When Si (Fd-3m) is measured, the shear modulus is 63.7 GPa (300 K) and the Young's modulus is 169 GPa (single crystal, bulk crystal). According to GFN1-xTB (tight binding), Si (P4_32_12, tetragonal) has a Hill-averaged shear modulus GH of 40.50 GPa, an aggregate Young's modulus Y (VRH) of 100.7 GPa, an elastic stiffness c11 of 145.1 GPa, an elastic stiffness c12 of 37.81 GPa, an elastic stiffness c13 of 37.85 GPa and an elastic stiffness c33 of 87.46 GPa.
At the PET-OMAD-S (machine-learned potential) level, BaAu2HfS4 (I222, orthorhombic) shows a Hill-averaged shear modulus GH of 10.07 GPa, an aggregate Young's modulus Y (VRH) of 27.68 GPa, a Poisson's ratio (Hill) of 0.374, a polycrystalline longitudinal sound velocity of 2.662 km s⁻¹, a vt (polycrystal) of 1.194 km s⁻¹ and a θD from the mean sound velocity of 137.8 K.
At the PET-MAD-S 1.6 (machine-learned potential) level, SrLiBi (P-6m2) shows a Hill-averaged shear modulus GH of 19.93 GPa, an aggregate Young's modulus Y (VRH) of 48.55 GPa, an elastic stiffness c11 of 65.39 GPa, an elastic stiffness c12 of 13.57 GPa, an elastic stiffness c13 of 10.66 GPa and an elastic stiffness c33 of 58.48 GPa.
At the PET-OMat-S (machine-learned potential) level, LaYCu2Ni2 (P-3m1, trigonal) shows a Hill-averaged shear modulus GH of 19.04 GPa, an aggregate Young's modulus Y (VRH) of 52.98 GPa, an elastic stiffness c11 of 118.7 GPa, an elastic stiffness c12 of 92.18 GPa, an elastic stiffness c13 of 57.02 GPa and an elastic stiffness c33 of 99.23 GPa.
At the SevenNet-l3i5 (machine-learned potential) level, MnRuIrGa (R3m, rhombohedral) shows a Hill-averaged shear modulus GH of 52.21 GPa, an aggregate Young's modulus Y (VRH) of 146.0 GPa, an elastic stiffness c11 of 349.8 GPa, an elastic stiffness c12 of 199.7 GPa, an elastic stiffness c13 of 169.9 GPa and an elastic stiffness c33 of 380.0 GPa.
According to DFT (PBEsol), Sn2PbCdTe4 (Cmmm) has a Hill-averaged shear modulus GH of 22.32 GPa, an aggregate Young's modulus Y (VRH) of 58.13 GPa, a Poisson's ratio (Hill) of 0.302, a polycrystalline longitudinal sound velocity of 3.284 km s⁻¹, a vt (polycrystal) of 1.748 km s⁻¹ and a θD from the mean sound velocity of 186.4 K.
At the PET-OMAD-S (machine-learned potential) level, LaCuP (P63/mmc) shows a Hill-averaged shear modulus GH of 74.84 GPa, an aggregate Young's modulus Y (VRH) of 177.5 GPa, an elastic stiffness c11 of 215.6 GPa, an elastic stiffness c12 of 39.44 GPa, an elastic stiffness c13 of 50.13 GPa and an elastic stiffness c33 of 146.4 GPa.
According to DFT (PBEsol), SrFeSb2O6 (R3, rhombohedral) (using the CaFeSb2O6 cell parameters) has a Hill-averaged shear modulus GH of 25.98 GPa, an aggregate Young's modulus Y (VRH) of 69.93 GPa, an elastic stiffness c11 of 214.5 GPa, an elastic stiffness c12 of 143.7 GPa, an elastic stiffness c13 of 83.50 GPa and an elastic stiffness c33 of 48.84 GPa.
At the PET-OMat-S (machine-learned potential) level, CaMg2CdTe3Se (P1, triclinic) shows a Hill-averaged shear modulus GH of 14.01 GPa, an aggregate Young's modulus Y (VRH) of 34.91 GPa, a highest Γ-point phonon frequency of the simulation cell of 262.2 cm⁻¹, an energy difference ΔE with respect to the Immm ordered configuration of -4.482 meV atom⁻¹, a Poisson's ratio (Hill) of 0.246 and a polycrystalline longitudinal sound velocity of 2.971 km s⁻¹.
At the MACE-MPA-0 (machine-learned potential) level, TiCoCu (Cmcm, orthorhombic) shows a Hill-averaged shear modulus GH of 43.44 GPa, an aggregate Young's modulus Y (VRH) of 118.7 GPa, a Poisson's ratio (Hill) of 0.367, a polycrystalline longitudinal sound velocity of 5.297 km s⁻¹, a vt (polycrystal) of 2.431 km s⁻¹ and a θD from the mean sound velocity of 348.4 K.
According to MACE-MPA-0 (machine-learned potential), Mg3Y3PtCuAl (P-6) has a Hill-averaged shear modulus GH of 27.34 GPa, an aggregate Young's modulus Y (VRH) of 71.40 GPa, an elastic stiffness c11 of 93.95 GPa, an elastic stiffness c12 of 32.06 GPa, an elastic stiffness c13 of 56.64 GPa and an elastic stiffness c33 of 73.70 GPa.
At the MACE-MPA-0 (machine-learned potential) level, MgRuIrSn (F-43m, cubic) shows a Hill-averaged shear modulus GH of 77.33 GPa, an aggregate Young's modulus Y (VRH) of 201.6 GPa, an elastic stiffness c11 of 252.8 GPa, an elastic stiffness c12 of 129.7 GPa, an elastic stiffness c44 of 90.08 GPa and a Poisson's ratio (Hill) of 0.303.
At the PET-OMat-S (machine-learned potential) level, Ti3TaMn4 (Fmmm, orthorhombic) shows a Hill-averaged shear modulus GH of 65.79 GPa, an aggregate Young's modulus Y (VRH) of 176.1 GPa, a highest Γ-point phonon frequency of the simulation cell of 284.3 cm⁻¹, an energy difference ΔE with respect to the Pmmm ordered configuration of -3.623 meV atom⁻¹, a Poisson's ratio (Hill) of 0.338 and a polycrystalline longitudinal sound velocity of 5.682 km s⁻¹.
According to r2SCAN meta-GGA, Cs3KPd2H4 (Amm2) has a Hill-averaged shear modulus GH of 5.28 GPa, an aggregate Young's modulus Y (VRH) of 14.15 GPa, a Poisson's ratio (Hill) of 0.341, a polycrystalline longitudinal sound velocity of 2.270 km s⁻¹ and a vt (polycrystal) of 1.115 km s⁻¹.
At the r2SCAN meta-GGA level, ScSH (P-6m2, hexagonal) shows a Hill-averaged shear modulus GH of 87.50 GPa, an aggregate Young's modulus Y (VRH) of 208.2 GPa, an elastic stiffness c11 of 234.8 GPa, an elastic stiffness c12 of 66.94 GPa and an elastic stiffness c13 of 38.15 GPa.
According to MACE-MPA-0 (machine-learned potential), Mn5PtCo6 (Cmmm, orthorhombic) has a Hill-averaged shear modulus GH of 71.42 GPa, an aggregate Young's modulus Y (VRH) of 188.3 GPa, a Poisson's ratio (Hill) of 0.319, a polycrystalline longitudinal sound velocity of 5.350 km s⁻¹, a vt (polycrystal) of 2.760 km s⁻¹ and a θD from the mean sound velocity of 400.2 K.
At the r2SCAN meta-GGA level, CuIn2SbSe2 (I-4m2, tetragonal) (using the CuIn2AsSe2 cell parameters) shows a Hill-averaged shear modulus GH of 20.20 GPa, an aggregate Young's modulus Y (VRH) of 55.67 GPa, an elastic stiffness c11 of 115.2 GPa, an elastic stiffness c12 of 48.28 GPa, an elastic stiffness c13 of 66.94 GPa and an elastic stiffness c33 of 88.72 GPa.
According to DFT (PBEsol), Cd2ZnS3 (Cc) has a Hill-averaged shear modulus GH of 21.88 GPa, an aggregate Young's modulus Y (VRH) of 59.16 GPa, a Poisson's ratio (Hill) of 0.352, a polycrystalline longitudinal sound velocity of 4.517 km s⁻¹ and a vt (polycrystal) of 2.159 km s⁻¹.
At the PET-MAD-S 1.6 (machine-learned potential) level, ZrTa6C7 (C2/m, monoclinic) shows a Hill-averaged shear modulus GH of 146.8 GPa, an aggregate Young's modulus Y (VRH) of 368.7 GPa, a Poisson's ratio (Hill) of 0.256, a polycrystalline longitudinal sound velocity of 5.830 km s⁻¹, a vt (polycrystal) of 3.339 km s⁻¹ and a θD from the mean sound velocity of 491.2 K.
According to MACE-MPA-0 (machine-learned potential), K2LaRuO6 (Fm-3m, cubic) has a Hill-averaged shear modulus GH of 32.71 GPa, an aggregate Young's modulus Y (VRH) of 88.33 GPa, an elastic stiffness c11 of 190.5 GPa, an elastic stiffness c12 of 52.31 GPa, an elastic stiffness c44 of 18.78 GPa and a Poisson's ratio (Hill) of 0.350.
According to MACE-MPA-0 (machine-learned potential), Nb3Co4Al (P4/mmm) has a Hill-averaged shear modulus GH of 72.55 GPa, an aggregate Young's modulus Y (VRH) of 194.8 GPa, an elastic stiffness c11 of 287.1 GPa, an elastic stiffness c12 of 131.9 GPa, an elastic stiffness c13 of 176.2 GPa and an elastic stiffness c33 of 329.6 GPa.
At the SevenNet-l3i5 (machine-learned potential) level, Mn5Pt (Pmmm, orthorhombic) shows a Hill-averaged shear modulus GH of 91.52 GPa, an aggregate Young's modulus Y (VRH) of 244.7 GPa, a Poisson's ratio (Hill) of 0.337, a polycrystalline longitudinal sound velocity of 5.936 km s⁻¹, a vt (polycrystal) of 2.946 km s⁻¹ and a θD from the mean sound velocity of 426.1 K.
Experimentally, TiO2 (phase not stated) has a shear modulus of 112 GPa, a Young's modulus of 283 GPa (298 K, isotropic average from single-crystal elastic constants) and a Poisson's ratio of 0.28 (polycrystal, 298 K). Experimentally, TiO2 (rutile, P42/mnm) has a longitudinal speed of sound of 9.21 km/s. According to r2SCAN meta-GGA, anatase TiO2 (I4_1/amd, tetragonal) has a Hill-averaged shear modulus GH of 63.08 GPa, an aggregate Young's modulus Y (VRH) of 171.0 GPa, a total energy with respect to the Pbcn structure of -6.96 meV atom⁻¹, a Poisson's ratio (Hill) of 0.355 and a polycrystalline longitudinal sound velocity of 8.538 km s⁻¹.
At the PET-OMat-S (machine-learned potential) level, Zr4IrPdP2 (Pm) shows a Hill-averaged shear modulus GH of 58.04 GPa, an aggregate Young's modulus Y (VRH) of 153.7 GPa, a Poisson's ratio (Hill) of 0.324, a polycrystalline longitudinal sound velocity of 5.197 km s⁻¹, a vt (polycrystal) of 2.652 km s⁻¹ and a θD from the mean sound velocity of 336.1 K.